formula; functional; heat of formation [eV/atom]; experiment
beta-K3AlF6; HSEsol; -3.33; K3AlF6 (I41/a): formation enthalpy = -3358.1 kJ/mol, or -3.4804 eV/atom